gaseous HCOOMe, name: methyl formate | G0W0@ωB97X-D3(BJ)//ωB97X-D3(BJ) (remark: not checked against measurements) | binding energy of occupied level 9, counted from the highest, with levels of like energy grouped: 20.3 eV | binding energy of occupied level 10, counted from the highest, with levels of like energy grouped: 24.3 eV | binding energy of occupied level 11, counted from the highest, with levels of like energy grouped: 32.0 eV | binding energy of occupied level 12, counted from the highest, with levels of like energy grouped: 34.3 eV
gaseous GeMe(OMe), name: methoxo(methyl)germanium | G0W0@ωB97X-D3(BJ)//ωB97X-D3(BJ) (remark: not checked against measurements) | binding energy of occupied level 9, counted from the highest, with levels of like energy grouped: 21.9 eV | binding energy of occupied level 10, counted from the highest, with levels of like energy grouped: 22.5 eV | binding energy of occupied level 11, counted from the highest, with levels of like energy grouped: 30.4 eV